InAsSTe2 [Imm2], lattice parameters set to InSbSTe2 values by HSE06 => calculated band gap 0.00 eV